K₃CuO₂ (I4/mmm, No. 139) was studied in r2SCAN, where its net moment equals 0.00 μB/atom.

chalcostibite CuSbS2 (Pnma) was studied in r2SCAN+D4, where its net moment equals 0.00 μB/atom.